Relaxed structures from a DFT study of Na on Zn's site next to interstitial H in ZnS (F-43m)

They can include metastable forms and reference structures, such as a clean host or a free molecule. Learned potentials proposed many of the starting structures, and made any amorphous part.

A periodic cell (HNaS128Zn127), relaxed in HSE06:
257
Lattice="-10.8504 10.8504 10.8504 10.8504 -10.8504 10.8504 10.8504 10.8504 -10.8504" pbc="T T T"
S 9.496 9.486 -9.486
Zn 10.855 8.138 -8.138
Zn 8.186 10.874 -8.108
S 9.492 6.784 -6.784
S 6.8 9.502 -6.769
Zn 5.428 5.415 -5.415
Zn 10.845 5.429 -5.429
Zn 8.149 8.137 -5.414
Zn 5.427 10.853 -5.421
S 4.067 4.066 -4.066
S 9.482 4.076 -4.076
S 14.871 4.144 -4.144
S 6.778 6.783 -4.069
S 12.192 6.801 -4.079
S 4.069 9.495 -4.069
S 9.496 9.5 -4.063
S 6.785 12.211 -4.071
S 4.074 14.922 -4.063
Zn 16.139 2.79 -2.79
Zn 5.424 2.71 -2.711
Zn 10.846 2.723 -2.723
Zn 8.134 5.428 -2.712
Zn 13.536 5.45 -2.715
Zn 5.425 8.138 -2.711
Zn 10.845 8.146 -2.707
Zn 2.712 10.851 -2.711
Zn 8.137 10.855 -2.713
Zn 5.429 13.563 -2.713
Zn 2.72 16.271 -2.707
S 14.75 1.469 -1.469
S 4.064 1.358 -1.358
S 9.496 1.361 -1.361
S 6.779 4.07 -1.357
S 12.161 4.115 -1.367
S 4.067 6.781 -1.359
S 9.475 6.799 -1.358
S 14.922 6.774 -1.357
S 6.777 9.5 -1.358
S 4.074 12.203 -1.358
S 1.373 14.901 -1.358
S 20.292 1.344 -1.344
S 17.619 4.017 -1.344
Na 17.125 0.849 -0.85
Zn 5.422 0.005 -0.005
Zn 10.846 0.003 -0.003
Zn 21.679 0 -0.001
Zn 2.706 2.712 -0.001
Zn 8.137 2.712 -0.005
Zn 13.532 2.761 -0.023
Zn 5.423 5.426 0
Zn 16.275 5.404 -0.001
Zn 0.035 5.461 -0.011
Zn 10.826 5.451 0.001
Zn 8.127 8.149 0.004
Zn 2.726 8.152 -0.002
Zn 0 10.849 0
Zn 5.429 10.855 0.002
Zn 2.723 13.553 0.004
Zn 8.135 13.561 0
Zn 0.025 16.252 0.001
H 15.567 -0.708 0.711
S 4.065 -1.348 1.348
S 12.194 1.376 1.348
S 9.493 -1.355 1.355
S 1.348 1.357 1.352
S 6.783 1.353 1.35
S -1.282 4.144 1.404
S 4.066 4.067 1.352
S 9.487 4.072 1.35
S 14.91 4.071 1.364
S 1.376 6.802 1.357
S 6.776 6.785 1.357
S 12.206 6.785 1.354
S 4.076 9.502 1.359
S 9.491 9.498 1.359
S 1.359 12.202 1.357
S 6.783 12.209 1.361
S 4.073 14.917 1.359
S 1.359 17.631 1.354
S 14.791 -1.484 1.485
S 17.744 1.468 1.525
Zn 5.426 -2.699 2.698
Zn 10.838 -2.712 2.712
Zn 2.706 0.002 2.707
Zn 8.135 0 2.712
Zn 0.024 2.714 2.739
Zn 5.42 2.702 2.702
Zn 10.839 2.724 2.714
Zn 16.298 2.761 2.743
Zn 2.718 5.429 2.71
Zn 8.131 5.421 2.705
Zn 13.563 5.43 2.712
Zn -2.711 5.45 2.739
Zn 0.003 8.144 2.71
Zn 5.426 8.143 2.719
Zn 10.853 8.14 2.706
Zn 2.717 10.852 2.718
Zn 8.137 10.851 2.719
Zn -0.005 13.557 2.705
Zn 5.425 13.563 2.718
Zn -2.702 16.264 2.714
Zn 2.714 16.279 2.706
Zn 16.365 -2.781 2.781
Zn 13.494 0.09 2.781
S 4.067 -4.048 4.048
S 9.504 6.767 4.05
S 1.341 14.929 4.05
S 9.493 -4.072 4.072
S 14.916 -4.078 4.078
S 1.359 -1.354 4.069
S 6.784 -1.358 4.069
S 12.197 -1.359 4.078
S -1.311 1.367 4.114
S 4.067 1.351 4.065
S 9.494 1.354 4.067
S 14.927 1.375 4.081
S -4.058 4.115 4.114
S 1.375 4.079 4.083
S 6.782 4.05 4.051
S 12.208 4.067 4.067
S -1.347 6.801 4.083
S 4.07 6.781 4.066
S 1.355 9.496 4.066
S 6.782 9.498 4.077
S -1.375 12.208 4.051
S 4.072 12.208 4.077
Zn 5.435 -5.39 5.39
Zn 10.842 -5.433 5.432
Zn 2.714 -2.707 5.422
Zn 8.136 -2.716 5.43
Zn 13.563 -2.712 5.437
Zn 0.025 -0.001 5.449
Zn 5.424 -0.002 5.424
Zn 10.839 0.004 5.436
Zn -2.703 2.723 5.428
Zn 2.72 2.707 5.43
Zn 8.136 2.709 5.422
Zn 13.562 2.724 5.436
Zn 0.003 5.428 5.43
Zn 5.424 5.401 5.399
Zn 10.853 5.42 5.422
Zn -5.426 5.451 5.449
Zn -2.719 8.145 5.43
Zn 2.712 8.138 5.42
Zn 8.139 8.111 5.4
Zn -0.024 10.85 5.399
Zn 5.425 10.851 5.446
Zn -2.717 13.562 5.422
Zn 2.685 13.565 5.4
Zn 8.119 13.545 5.454
S 6.792 6.737 6.735
S 9.569 9.446 6.706
S 1.311 12.218 6.735
S 9.486 -6.789 6.789
S 6.786 -4.076 6.787
S 12.203 -4.072 6.782
S 4.073 -1.359 6.784
S 9.491 -1.358 6.784
S 1.374 1.358 6.8
S 6.781 1.354 6.78
S 12.208 1.354 6.781
S -1.35 4.076 6.792
S 4.074 4.063 6.779
S 9.501 4.058 6.774
S -4.068 6.799 6.8
S 1.358 6.784 6.783
S 12.225 6.767 6.771
S -6.785 9.499 6.783
S -1.363 9.5 6.779
S 4.06 9.486 6.779
S -4.072 12.207 6.781
S 6.769 12.195 6.833
Zn 13.559 -5.43 8.139
Zn 5.425 -2.719 8.138
Zn 10.845 -2.716 8.139
Zn 2.723 -0.004 8.148
Zn 8.135 0 8.14
Zn 0.002 2.712 8.141
Zn 5.429 2.713 8.138
Zn 10.852 2.709 8.138
Zn -2.714 5.428 8.141
Zn 2.711 5.414 8.126
Zn 8.148 5.422 8.127
Zn -5.43 8.149 8.148
Zn -0.012 8.137 8.126
Zn 5.448 8.108 8.089
Zn 10.875 8.111 8.136
Zn 8.214 10.715 8.06
Zn -2.713 10.855 8.138
Zn 2.682 10.874 8.089
Zn 10.821 -8.155 8.155
Zn 8.12 -5.454 8.155
S 6.894 9.325 9.381
S 12.199 -6.788 9.489
S 9.487 -4.076 9.489
S 1.359 -1.357 9.499
S 6.783 -1.361 9.492
S 12.206 -1.358 9.491
S -1.356 1.357 9.496
S 4.074 1.358 9.498
S 9.494 1.354 9.494
S -4.069 4.07 9.496
S 1.358 4.069 9.496
S 6.785 4.071 9.49
S 9.54 6.736 9.483
S -6.783 6.785 9.499
S -1.357 6.783 9.496
S 4.077 6.769 9.475
S -4.067 9.5 9.498
S 1.343 9.502 9.475
S 12.198 9.498 9.493
Zn 2.717 -2.719 10.849
Zn 8.137 -2.719 10.85
Zn 5.429 -0.003 10.846
Zn 2.712 2.711 10.85
Zn 8.137 2.712 10.846
Zn -0.011 5.415 10.847
Zn 5.427 5.421 10.848
Zn -8.144 8.143 10.849
Zn -2.715 8.138 10.85
Zn 2.645 8.071 10.761
Zn 8.186 8.107 10.827
Zn 0.001 0 10.852
Zn -5.426 5.426 10.852
Zn 8.214 -8.061 10.986
S 6.782 -4.077 12.203
S 4.076 -1.359 12.199
S 9.491 -1.359 12.202
S 1.355 1.359 12.208
S 6.777 1.358 12.201
S -1.36 4.066 12.208
S 4.07 4.069 12.205
S 9.496 4.063 12.201
S -4.067 6.781 12.208
S 1.347 6.773 12.209
S 6.8 6.769 12.199
Zn 2.726 0.002 13.549
Zn 5.426 -2.719 13.558
Zn 8.127 -0.005 13.552
Zn -0.005 2.711 13.566
Zn 5.425 2.711 13.563
Zn -2.714 5.42 13.566
Zn 2.712 5.413 13.563
S 4.07 -4.066 14.92
S 1.376 -1.357 14.899
S 6.776 -1.357 14.916
S -1.363 1.361 14.926
S 4.067 1.359 14.92
S -4.065 4.063 14.926
S 1.353 4.068 14.922
S 6.778 4.069 14.917
Zn 0.035 0.011 16.24
Zn 2.718 -2.71 16.272
Zn 5.423 0 16.274
Zn 2.709 2.711 16.28
S 1.348 1.361 17.638
Zn 2.706 0.001 18.988

A periodic cell (HNaS128Zn127, charge -2), relaxed in HSE06:
257
Lattice="-10.8504 10.8504 10.8504 10.8504 -10.8504 10.8504 10.8504 10.8504 -10.8504" pbc="T T T"
S 9.502 9.486 -9.488
Zn 10.854 8.135 -8.126
S 9.503 6.777 -6.776
S 6.787 9.488 -6.778
Zn 5.426 5.423 -5.424
Zn 10.897 5.461 -5.372
Zn 8.149 8.136 -5.426
Zn 13.525 8.097 -5.39
Zn 10.854 10.835 -5.424
S 4.068 4.067 -4.066
S 6.775 6.785 -4.075
S 4.069 9.491 -4.07
S 9.501 9.489 -4.066
S 6.786 12.201 -4.067
S 12.268 6.742 -4.024
Zn 10.891 8.085 -2.75
Zn 5.435 2.717 -2.711
Zn 2.709 5.417 -2.706
Zn 8.152 5.431 -2.718
Zn 5.425 8.138 -2.717
Zn 8.145 10.841 -2.718
Zn 5.424 13.563 -2.725
Zn 15.935 2.998 -2.396
Zn 13.848 5.084 -2.395
S 11.939 4.19 -1.475
S 4.07 1.364 -1.356
H 14.884 4.033 -1.424
S 6.788 4.072 -1.357
S 4.07 6.777 -1.359
S 9.437 6.844 -1.365
S 1.364 9.501 -1.362
S 6.759 9.514 -1.361
S 12.193 9.496 -1.358
S 4.064 12.214 -1.363
S 1.363 14.915 -1.363
S 6.777 14.916 -1.36
S 4.065 17.628 -1.36
Na 13.609 2.759 -0.081
Zn 5.43 0.007 -0.004
Zn 10.843 -0.006 0.024
Zn 2.707 2.71 0
Zn 8.16 2.715 -0.003
Zn 5.435 5.427 -0.001
Zn 10.786 5.471 -0.009
Zn 2.712 8.134 -0.006
Zn 8.111 8.168 0.001
Zn 10.847 10.842 -0.003
Zn 0.008 10.859 -0.005
Zn 5.415 10.864 0.001
Zn 2.713 13.564 0.003
Zn 8.135 13.56 -0.002
Zn 0.012 16.266 0.001
Zn 5.417 16.268 0
Zn 2.709 18.986 -0.002
S 4.071 4.064 1.347
S 4.067 9.489 1.347
S 14.925 -1.374 1.378
S 17.636 1.347 1.364
S 1.355 1.353 1.356
S 6.785 1.357 1.353
S -1.345 4.068 1.374
S 9.475 4.076 1.378
S 1.355 6.779 1.351
S 6.774 6.79 1.361
S 12.197 6.787 1.364
S -1.342 9.509 1.353
S 9.485 9.503 1.363
S 1.358 12.209 1.355
S 6.779 12.209 1.354
S 4.066 14.917 1.358
S 1.357 17.631 1.354
S 12.109 1.259 1.454
S 15.056 4.206 1.53
Zn 10.846 -2.708 2.713
Zn 16.276 -2.719 2.718
Zn 2.709 -0.005 2.714
Zn 8.142 -0.003 2.713
Zn 13.536 -0.008 2.716
Zn 18.986 0.001 2.709
Zn 0.001 2.708 2.719
Zn 5.43 2.71 2.708
Zn 10.841 2.687 2.716
Zn 16.303 2.738 2.741
Zn -2.713 5.434 2.717
Zn 2.71 5.414 2.699
Zn 8.131 5.426 2.718
Zn 13.588 5.454 2.741
Zn -0.002 8.139 2.709
Zn 5.427 8.149 2.721
Zn 10.851 8.136 2.709
Zn 2.716 10.842 2.709
Zn 8.134 10.855 2.724
Zn -0.009 13.567 2.709
Zn 5.422 13.562 2.726
Zn -2.703 16.278 2.721
Zn 2.711 16.274 2.726
S 4.064 -4.041 4.043
S 4.069 6.761 4.047
S 4.073 12.18 4.049
S 1.329 14.924 4.049
S 1.364 -1.358 4.069
S 6.777 -1.356 4.066
S 12.203 -1.387 4.097
S -1.348 1.348 4.075
S 14.926 1.347 4.069
S 4.069 1.359 4.063
S 9.462 1.353 4.097
S -4.019 4.074 4.116
S 1.361 4.065 4.071
S 6.771 4.068 4.074
S 12.196 4.077 4.069
S -1.345 6.786 4.077
S 9.487 6.787 4.072
S -4.066 9.506 4.077
S 1.352 9.488 4.06
S 6.776 9.504 4.074
S -1.363 12.203 4.06
Zn 8.134 -2.716 5.424
Zn 13.562 -2.728 5.436
Zn 5.419 -0.004 5.422
Zn 10.847 -0.003 5.416
Zn 16.274 0 5.417
Zn -2.688 2.706 5.445
Zn 2.714 2.708 5.429
Zn 8.122 2.712 5.436
Zn 13.564 2.715 5.397
Zn 0.004 5.423 5.427
Zn 5.422 5.427 5.426
Zn 10.85 5.425 5.417
Zn -2.711 8.14 5.424
Zn 2.713 8.116 5.396
Zn 8.136 8.15 5.424
Zn -5.428 10.855 5.427
Zn 0.003 10.854 5.425
Zn 10.834 10.855 5.426
Zn 2.691 13.542 5.379
Zn -2.736 13.564 5.396
Zn 5.46 10.898 5.479
Zn 8.096 13.526 5.46
S 4.072 14.923 6.593
S 4.078 9.441 6.72
S -1.411 14.929 6.72
S 6.783 -4.066 6.771
S 12.206 -4.081 6.789
S 4.066 -1.35 6.767
S 9.494 -1.356 6.781
S 1.36 1.351 6.783
S 6.769 1.356 6.789
S 12.208 1.358 6.771
S -1.339 4.067 6.798
S 4.066 4.069 6.784
S 9.491 4.07 6.781
S 14.919 4.07 6.772
S -4.066 6.785 6.787
S 1.356 6.777 6.778
S 6.784 6.776 6.776
S 12.2 6.787 6.784
S -6.784 9.512 6.797
S -1.36 9.492 6.778
S 9.488 9.502 6.784
S -4.074 12.207 6.778
S 1.347 12.198 6.771
S 6.741 12.269 6.826
Zn 10.83 -8.138 8.141
Zn 8.155 -5.42 8.127
Zn 5.43 -2.695 8.127
Zn 10.855 -2.707 8.135
Zn 2.712 -0.02 8.141
Zn 8.142 0.006 8.135
Zn 13.564 0.005 8.126
Zn 0.012 2.705 8.145
Zn 5.416 2.71 8.144
Zn 10.855 2.714 8.126
Zn -2.714 5.421 8.136
Zn 2.717 5.435 8.14
Zn 8.137 5.426 8.134
Zn 13.562 5.425 8.125
Zn -5.43 8.137 8.136
Zn -0.004 8.135 8.139
Zn 10.84 8.146 8.133
Zn 5.43 8.152 8.132
Zn -2.716 10.847 8.139
Zn 2.72 10.791 8.091
Zn -8.146 10.863 8.145
Zn 8.084 10.892 8.1
Zn -0.06 13.571 8.091
S 4.189 11.94 9.375
S 12.201 -6.786 9.497
S 6.876 -6.734 9.534
S 9.509 -4.052 9.491
S 4.115 -3.973 9.534
S 6.798 -1.34 9.491
S -1.358 1.356 9.493
S 4.064 1.351 9.497
S 9.5 1.364 9.489
S 1.363 4.071 9.494
S 6.776 4.071 9.492
S -1.363 6.773 9.491
S 4.071 6.788 9.494
S 9.514 6.76 9.49
S 6.843 9.438 9.486
S -9.495 9.494 9.493
S -4.078 9.488 9.491
S 1.335 9.479 9.488
S -1.372 12.186 9.488
S 9.495 12.194 9.493
Zn 8.133 2.713 10.845
Zn 0.006 5.431 10.847
Zn 5.426 5.436 10.849
Zn -2.726 8.125 10.847
Zn 2.714 8.161 10.848
Zn 5.47 10.786 10.841
Zn 10.841 10.847 10.847
Zn 8.147 -8.148 10.859
Zn 5.431 -5.418 10.863
Zn 10.837 -5.427 10.85
Zn 2.702 -2.703 10.859
Zn 8.148 -2.701 10.853
Zn 5.422 -0.012 10.85
Zn 2.709 2.707 10.851
Zn 8.167 8.112 10.852
S 6.824 -4.025 12.229
S 4.068 -1.344 12.225
S 1.352 1.356 12.206
S 6.779 1.356 12.201
S -1.348 4.068 12.193
S 4.063 4.072 12.198
S 9.488 4.068 12.197
S -4.079 6.773 12.202
S 1.356 6.786 12.204
S 6.79 6.774 12.212
S -6.784 9.503 12.193
S -1.388 9.463 12.208
Zn 5.413 2.711 13.549
Zn 5.433 -2.713 13.567
Zn 2.708 0.002 13.569
Zn 8.138 -0.001 13.559
Zn -0.006 2.71 13.564
Zn -2.705 5.421 13.552
Zn 2.709 5.43 13.558
Zn -5.43 8.147 13.552
S 1.347 -1.347 14.925
S -1.359 1.365 14.919
S 4.064 1.362 14.922
S -4.041 4.065 14.893
S 1.358 4.07 14.914
S 6.76 4.07 14.898
S -1.357 6.778 14.916
S 4.067 6.772 14.924
S 4.073 -4.018 14.966
Zn -5.409 5.442 16.217
Zn 5.43 -5.419 16.266
Zn 2.705 -2.687 16.295
Zn 2.707 2.715 16.279
Zn -0.005 5.42 16.272
S 1.35 1.361 17.634
S -1.351 4.067 17.617

A periodic cell (HNaS128Zn127), relaxed in DD-r2SCAN (18.4% exact exchange):
257
Lattice="-10.7864 10.7864 10.7864 10.7864 -10.7864 10.7864 10.7864 10.7864 -10.7864" pbc="T T T"
S 9.438 9.428 -9.428
Zn 10.788 8.089 -8.088
Zn 8.133 10.808 -8.06
S 9.433 6.742 -6.742
S 6.758 9.445 -6.727
Zn 5.394 5.384 -5.384
Zn 10.779 5.395 -5.395
Zn 8.098 8.088 -5.381
Zn 5.394 10.788 -5.388
S 9.425 4.051 -4.05
S 14.778 4.121 -4.12
S 12.117 6.76 -4.053
S 4.041 4.042 -4.042
S 6.736 6.742 -4.044
S 4.044 9.438 -4.043
S 9.438 9.443 -4.037
S 6.744 12.138 -4.046
S 4.049 14.832 -4.037
Zn 16.03 2.773 -2.773
Zn 5.39 2.694 -2.694
Zn 10.781 2.705 -2.705
Zn 8.084 5.395 -2.694
Zn 13.452 5.418 -2.696
Zn 5.391 8.089 -2.693
Zn 10.779 8.097 -2.689
Zn 2.694 10.785 -2.693
Zn 8.087 10.79 -2.695
Zn 5.396 13.481 -2.694
Zn 2.702 16.173 -2.689
S 9.438 1.351 -1.351
S 14.67 1.447 -1.446
S 12.089 4.088 -1.357
S 4.038 1.35 -1.349
S 20.166 1.334 -1.334
S 6.737 4.045 -1.347
S 17.513 3.988 -1.334
S 4.04 6.74 -1.349
S 14.834 6.732 -1.347
S 9.417 6.758 -1.348
S 6.735 9.443 -1.349
S 4.048 12.13 -1.348
S 1.363 14.812 -1.348
Na 17.077 0.899 -0.898
Zn 5.388 0.004 -0.004
Zn 10.78 0.002 -0.001
Zn 21.548 -0.001 0.002
Zn 2.688 2.695 0.001
Zn 8.087 2.695 -0.003
Zn 13.452 2.74 -0.021
Zn 0.034 5.428 -0.01
Zn 5.389 5.393 0.002
Zn 10.761 5.417 0.003
Zn 16.177 5.37 0.002
Zn 2.709 8.103 0
Zn 8.077 8.099 0.007
Zn 13.486 8.082 0
Zn -0.001 10.783 0.002
Zn 5.396 10.79 0.004
Zn 2.705 13.471 0.007
Zn 8.087 13.481 0.002
Zn 0.023 16.155 0.003
Zn 5.391 16.18 0.004
Zn 2.688 18.881 0
H 15.492 -0.688 0.688
S 4.039 -1.341 1.342
S 9.436 -1.348 1.349
S 1.337 1.348 1.346
S 6.741 1.343 1.344
S 12.12 1.366 1.341
S 4.04 4.041 1.346
S 9.43 4.046 1.344
S 12.132 6.743 1.348
S 1.349 17.526 1.348
S 14.82 4.046 1.359
S -1.274 4.121 1.401
S 6.734 6.744 1.351
S 1.367 6.761 1.351
S 4.051 9.445 1.353
S 9.434 9.442 1.353
S 1.35 12.128 1.351
S 6.742 12.136 1.355
S 4.047 14.828 1.353
S 14.717 -1.461 1.462
S 17.625 1.447 1.509
Zn 5.393 -2.683 2.684
Zn 10.774 -2.697 2.697
Zn 2.688 0 2.693
Zn 8.086 -0.001 2.698
Zn 0.024 2.696 2.727
Zn 5.386 2.685 2.688
Zn 10.773 2.706 2.699
Zn 16.2 2.741 2.727
Zn -2.698 5.418 2.727
Zn 2.7 5.395 2.696
Zn 8.081 5.387 2.69
Zn 13.481 5.396 2.698
Zn 0.001 8.095 2.696
Zn 5.392 8.094 2.705
Zn 10.788 8.091 2.692
Zn 2.7 10.787 2.705
Zn 8.087 10.786 2.705
Zn -0.007 13.475 2.69
Zn 5.392 13.481 2.705
Zn -2.688 16.168 2.699
Zn 2.696 16.182 2.692
Zn 16.265 -2.758 2.758
Zn 13.421 0.087 2.758
S 4.041 -4.025 4.026
S 9.436 -4.049 4.049
S 6.742 -1.351 4.047
S 1.349 -1.347 4.047
S 4.041 1.342 4.043
S 9.436 1.344 4.045
S 6.74 4.025 4.029
S 12.134 4.041 4.044
S 4.045 6.74 4.044
S 9.446 6.725 4.027
S 1.346 9.439 4.044
S -1.369 12.134 4.029
S 1.331 14.84 4.027
S 14.827 -4.051 4.052
S 12.127 -1.351 4.051
S -1.306 1.357 4.09
S 14.837 1.366 4.059
S -4.037 4.088 4.09
S 1.366 4.054 4.062
S -1.34 6.76 4.062
S 6.74 9.442 4.056
S 4.047 12.134 4.055
S 9.429 12.139 4.055
S 6.745 14.823 4.055
Zn 5.403 -5.358 5.359
Zn 10.777 -5.402 5.402
Zn 2.696 -2.691 5.391
Zn 8.087 -2.702 5.4
Zn 13.481 -2.697 5.405
Zn 0.023 -0.002 5.418
Zn 5.391 -0.003 5.394
Zn 10.776 0.002 5.403
Zn -2.689 2.705 5.397
Zn 2.702 2.689 5.4
Zn 8.087 2.692 5.392
Zn 13.48 2.706 5.406
Zn -5.397 5.417 5.418
Zn 0.001 5.395 5.4
Zn 5.39 5.369 5.37
Zn 10.787 5.387 5.392
Zn -2.705 8.097 5.4
Zn 2.694 8.088 5.391
Zn 8.088 8.06 5.369
Zn -0.026 10.784 5.37
Zn 5.39 10.785 5.417
Zn -2.702 13.481 5.392
Zn 2.666 13.483 5.369
Zn 8.069 13.463 5.426
S 6.745 -4.054 6.75
S 12.13 -4.049 6.743
S 4.047 -1.352 6.746
S 9.434 -1.351 6.745
S 6.74 1.345 6.742
S 12.134 1.344 6.743
S 4.049 4.038 6.741
S 9.443 4.033 6.736
S 1.348 6.742 6.746
S 6.749 6.697 6.699
S 12.152 6.725 6.733
S -6.747 9.441 6.746
S -1.357 9.443 6.741
S 4.034 9.428 6.741
S 9.512 9.386 6.666
S -4.05 12.134 6.742
S 1.303 12.144 6.699
S 9.428 -6.75 6.751
S 1.363 1.348 6.762
S -1.344 4.051 6.754
S -4.046 6.757 6.762
S 6.726 12.121 6.799
Zn 5.413 8.061 8.047
Zn 8.165 10.639 8.014
Zn 2.666 10.808 8.046
Zn 10.753 -8.11 8.11
Zn 8.069 -5.425 8.11
Zn 13.477 -5.399 8.092
Zn 5.392 -2.704 8.092
Zn 10.779 -2.701 8.092
Zn 2.705 -0.006 8.102
Zn 8.086 -0.002 8.093
Zn 0 2.695 8.095
Zn 5.396 2.695 8.092
Zn 10.787 2.692 8.092
Zn -2.699 5.395 8.095
Zn 2.693 5.381 8.081
Zn 8.097 5.389 8.082
Zn -5.4 8.099 8.102
Zn -0.013 8.088 8.081
Zn 10.81 8.06 8.091
Zn -2.699 10.79 8.092
S 6.839 9.279 9.34
S 12.124 -6.749 9.434
S 9.429 -4.054 9.434
S 1.35 -1.351 9.445
S 6.742 -1.354 9.437
S 12.132 -1.352 9.437
S -1.349 1.348 9.442
S 4.048 1.349 9.444
S 9.437 1.345 9.439
S -4.047 4.045 9.442
S 1.348 4.044 9.442
S 6.743 4.046 9.435
S -6.745 6.744 9.445
S -1.35 6.742 9.443
S 4.051 6.728 9.421
S 9.48 6.697 9.429
S -4.045 9.443 9.444
S 1.333 9.445 9.421
S 12.123 9.441 9.439
Zn 2.635 8.029 10.7
Zn 8.087 -2.704 10.787
Zn -0.001 -0.001 10.79
Zn 5.396 -0.004 10.783
Zn 2.694 2.694 10.788
Zn 8.087 2.695 10.783
Zn -0.01 5.384 10.785
Zn 5.393 5.388 10.785
Zn -2.7 8.089 10.788
Zn 8.132 8.061 10.765
Zn 8.166 -8.013 10.935
S 6.74 -4.055 12.132
S 4.051 -1.353 12.128
S 9.433 -1.352 12.132
S 1.345 1.35 12.138
S 6.735 1.349 12.131
S -1.352 4.042 12.138
S 4.044 4.044 12.135
S 9.438 4.037 12.13
S -4.044 6.74 12.138
S 1.341 6.735 12.137
S 6.758 6.728 12.128
Zn 5.392 -2.704 13.479
Zn 2.709 0.001 13.47
Zn 8.077 -0.006 13.474
Zn -0.007 2.695 13.488
Zn 5.391 2.694 13.484
Zn -2.699 5.387 13.488
Zn 2.695 5.382 13.483
S 4.045 -4.043 14.833
S 1.367 -1.351 14.812
S 6.734 -1.351 14.829
S 4.041 1.35 14.834
S 1.343 4.044 14.835
S 6.736 4.044 14.831
Zn 0.034 0.011 16.145
Zn 2.7 -2.696 16.178
Zn 5.389 -0.001 16.18
Zn 2.69 2.695 16.186
S 1.338 1.353 17.536
Zn 2.688 0 18.878
